SrGaAlS4 [P4/nbm], (101) surface, 9.2 Å film by rev-vdW-DF2 (remark: doubtful: the cell isn't fully relaxed) => computed minimum direct band gap 2.225 eV
RhP3 [Im-3], neutral P vacancy, 32-atom cell, Rh-rich by PBEsol => formation enthalpy 2.7 eV
GaZnCu$_6$ [P$\bar{6}$m2, #187], Ga-site Si (SiGa), 1 in 6 by PET-MAD-S 1.6 (machine-learned potential) => substitution energy 0.1 eV
Pb$_3$O$_4$ (red lead) [Pbam, #55], (100) face, 10.2 Å film by PBEsol => E$_{surf}$ 0.3 J m⁻²
RbCaCl$_3$ (rubidium calcium chloride) [R3c, #161], (11$\bar{2}$0) face, 11.3 Å film by HSE06 => average nearest-neighbor distance 2.796 Å, z$_{max}$ − z$_{min}$ of the slab's atomic positions 10.27 Å, minimum nearest-neighbour distance 2.603 Å
ordered Cd$_{0.75}$Zn$_{0.25}$S$_{0.75}$Se$_{0.25}$ [Amm2, #38], neutral S monovacancy (VS) (next to 3 Cd and 1 Zn), 32-atom cell by PBEsol => computed largest gap near E$_F$ 1.374 eV, computed occupied-unoccupied gap 1.374 eV
MgRh6Si4 [P-6m2], Sb substituting for Si (9-fold site), 1 in 12 by PBEsol => substitution energy 1.8 eV
HfFe$_2$F$_8$ (110) [I$\bar{4}$2m, #121], 10.4 Å film by r2SCAN+rVV10 => E$_{surf}$ 1.0 J m⁻²
antifluorite magnesium germanide [Fm$\bar{3}$m, #225], Mg-site Ru (RuMg), 1 in 32 by HSE06 (remark: doubtful) => net spin magnetic moment per cell 2 Bohr magnetons, largest atomic spin magnetic moment 0.322 Bohr magnetons
ordered In$_{0.5}$Al$_{0.5}$Bi [I$\bar{4}$2d, #122], In-site Zn (ZnIn), 1 in 8 by PBEsol => substitution energy 0.3 eV
TlHf$_2$C [P6$_3$/mmc, #194], C-site S (SC), 25% S by OFR2 => density of electronic states g(E) within roughly 0.4 eV on either side of the Fermi level 0.367 states/eV per atom
Ti6C2N [P42/mnm], (100) surface, 5.0 Å film by PBEsol => density of electronic states g(E) within roughly 0.2 eV on either side of the Fermi level 1.125 states/eV per atom
PbTe$_2$ (001) [Pa$\bar{3}$, #205], 3.8 Å film by HLE16 => electron affinity (EA) 4.9 eV
Ni$_2$Ru$_4$Lu$_3$Y$_3$ [I4/mmm, #139] by r2SCAN => mass density 9.726 g/cc, average nearest-neighbor distance 2.873 Å, lattice parameter a 4.758 Å, unit-cell parameter c 19.81 Å, mean interatomic distance between yttrium and its 8 nearest neighbouring atoms 2.896 Å, mean interatomic distance between lutetium and its 8 nearest neighbouring atoms 2.896 Å
Sn$_2$Ir (311) [Fm$\bar{3}$m, #225], 5.7 Å film by PBEsol => density of electronic states g(E) within roughly 0.2 eV on either side of the Fermi level 0.572 states/eV per atom
Zn4TeSe3 [R-3m] by PBEsol+D3 (remark: doubtful: it includes the strain energy of another functional's geometry) => alloy formation enthalpy from the R$\bar{3}$m parent compounds ZnTe and ZnSe 6.755 meV per atom